Simulation summary

| Compound | Symmetry | System | Functional | Remark | Result |
|---|---|---|---|---|---|
| bare Re(0001) slab | - | C atom (in C2H6N; bonded to 3 H and N; one of 2 alike) of the adsorbed product of the step SiMe3(NMe2) → SiMe3* + NMe2*, surface coverage 0.95 nm⁻² | PBEsol ΔSCF on r2SCAN+rVV10 geometries | not checked against measurements; the product may have lower forms | core-level C 1s binding-energy shift (relative to C bonded to 3 H and N in gaseous SiMe3(NMe2), after adding the adsorbate-free surface's work function) -0.84 eV |
| hydroxylated (0001) slab of wurtzite ZnO (bridging OH: 5.6 nm⁻²) | - | C atom (in C2H3O2; bonded to 3 H and C) of the adsorbed product of the step OH* + AcOH → OAc* + H2O, surface coverage 0.92 nm⁻² | r2SCAN+rVV10 | the slab has an unscreened polarization field; the product may have lower forms | r(C-H) 1.09 Å; C–C bond length 1.51 Å; height above the topmost non-hydrogen atom of the adsorbate-free surface 2.7 Å |
| cleavage of the Ge-H bond of GeH₂(SiH₃)-H (a cluster model of SiGe) by OH⁻ with N(CH₃)₄⁺ in aqueous solution | - | direct mechanism with no adduct intermediate, 3 additional explicit waters, preformed etchant complex at 1 mol/L | PBE0-D3(BJ)/SMD//B3LYP-D4 | this method missed its lab check; no saddle was found, so a constrained structure stands in for it | free energy ΔG at 25 °C of the first activated complex, in which Ge-O forms as Ge-H breaks, taking the separated reactants as zero 118.7 kJ mol⁻¹ |
| Ni₂Si | Pnma, no. 62 | Ag incorporated on the Ni sublattice, most stable of the symmetry-inequivalent sites | RPBE on r2SCAN geometries | not checked against measurements | defect formation energy of dissolved Ag, chemical potentials fixed by bulk Ag and bulk Ni 1.89 eV |
| NiCp(NO) adsorbed on Al/Ni-terminated NiAl(110) precovered with 3.0 (Cp) per nm² | - | cell cross-section 1.64 nm^2 | RPBE//rev-vdW-DF2 | the same calculation in rev-vdW-DF2 missed its lab check on clean surfaces; the clean surface's cell may differ in width | coverage-induced change in adsorption energy from the clean surface (positive if weaker) 1.04 eV |
| α-Al2O3 | R-3c | Os on Al's site, charge +1, spin 1, about C1 symmetry, nucleus: O with 3 Al at 1.85 to 2.00 Å and 1 Os at 1.98 Å, 1.98 Å from the atom with the most spin | DD-PBE0 on HSE06 geometries | not fully relaxed | ¹⁷O isotropic hyperfine coupling constant -2.54 MHz; ¹⁷O anisotropic hfi parameter (A∥ − a)/2 -5.53 MHz; ¹⁷O quadrupolar coupling constant CQ -3.75 MHz; net unpaired spin inside the atomic Voronoi polyhedron 0.068 electrons |
| gas-phase reaction of Ru(CH₂CHCH₂)₂ with H₂O giving the oxidative-addition product RuH(CH₂CHCH₂)₂(OH) | - | - | r2SCAN-D4//ωB97X-D3(BJ) | the same calculation in ωB97M-V missed its lab check on activation energies | enthalpy of activation at 298 K (singlet pathway, from separated reactants) 7.0 kJ mol⁻¹ |
| IrH(CO)₄(ads) → Ir(CO)₄(ads) + H(ads) on Ir(111) at a NH precoverage of 5.8 nm⁻² | - | cell cross-section 1.03 nm^2 | r2SCAN+rVV10//rev-vdW-DF2 | the same calculation in rev-vdW-DF2 missed its lab check on clean surfaces' barriers; the layer rearranges into a higher form than its reference, and a lower one may exist; the clean surface's value is doubtful | ΔETS relative to the clean surface (gas-phase reference for both) 0.58 eV |